DFT results

| Crystal | System | Theory | Remark | Result |
|---|---|---|---|---|
| reaction Pt(CH3)3(Cp)* → Pt(CH3)3* + (Cp)* on Si-terminated PtSi(011) (axes b < a < c) precovered with 3.8 N(CH3)2 per nm² | lateral cell area: 1.58 nm² | RPBE//rev-vdW-DF2 | DFT didn't follow the whole path; the reactant is unbound in this method, so this means little | forward activation barrier from the adsorbed reactant 2.36 eV |
| SiH3Cl(ads) on Si-terminated t-MoSi2(112) (I precoverage = 5.6 nm⁻²) | lateral cell area: 1.24 nm² | r2SCAN+rVV10//rev-vdW-DF2 | the same calculation in rev-vdW-DF2 missed its lab check on clean surfaces; the surface itself rearranges | adsorption energy E_ads (negative = bound) -0.22 eV; shift in adsorption energy vs. the clean surface (positive if weaker) 0.13 eV |
| amorphous 2:1:1 indium-gallium-zinc oxide | Zn atom (bonded to 4 O; 3.97 Å from the defect) at an O vacancy (charge +2; the missing O was bonded to 3 In and 1 Ga; nearest metals In at 2.2 Å, In at 2.3 Å, Ga at 2.4 Å, In at 2.5 Å and In at 3.3 Å) | HSE06 on r2SCAN geometries | such values missed their lab check; a learned potential made the glass | C_Q(⁶⁷Zn) 26.1 MHz |
| 4H-SiC | As–H defect pair (As_{Si}–H_{i}), cubic-like Si lattice site (k), N↑ − N↓ = 1 at charge +1 and 0 at charge 0 (moments in μB), local-minimum but not lowest-energy structure at charge 0 | HSE06 | one charge is never the lowest (negative U) | (0/1+) CTL above the VBM 1.32 eV; donor ionization energy (0/1+) 1.82 eV |
| gaseous MoCl5(hmds) | name: (bis(trimethylsilyl)amido)pentachloromolybdenum | B2GP-PLYP-D3(BJ)//ωB97X-D3(BJ) | not checked against measurements; the ion is at best metastable | first adiabatic ionization energy (cation relaxes to a rearranged structure) 8.21 eV |
| clean 2×1-reconstructed Si(001) surface | band of the scissor of BH2 bonded to C and Si (one mode per cell) at the reacting site after the step BH3(g) → BH2* + H* (at the two atoms of one dimer (bare Si and bare C)), A_cell = 2.4 nm² | r2SCAN+rVV10 | the product may have lower forms | wave number (harmonic) 1211 1/cm; harmonic wavenumber ν̃ of the deuterated analogue (D instead of H) 862 1/cm |
| IM3 of F⁻-mediated Si-O bond scission in the SiF3-OSiH3 cluster (SiO2 model) in aqueous solution | 4 further explicit waters, etchant at 1 mol/L, associative path; at this point: adduct | B3LYP-D4/C-PCM | - | Si–O(leaving group) distance 1.796 angstrom |
| reaction Ir(C2H4)2(Cp)* → Ir(C2H4)2* + (Cp)* on Ir(111) precovered with 5.6 NH per nm² | lateral cell area: 1.61 nm² | harmonic transition-state theory on optB88-vdW//rev-vdW-DF2 | the same calculation in rev-vdW-DF2 missed its lab check on clean surfaces' barriers; counts from the reactant's rearranged layer; the search may have missed a lower arrangement of the layer; a lower path, on which other bonds change too, may exist; the saddle is mainly another motion than the bond's breaking; may be too fast, as any rise to the separated fragments isn't counted | log₁₀ of the reaction probability per gas-surface collision at 300 °C, without blocking by the layer -11.3 |